Computed values

According to PBEsol, orthorhombic BaSrTiMnO6 [Pmmm, no. 47] has an average distance between Ba and its 12 nearest neighbours of 2.766 Å.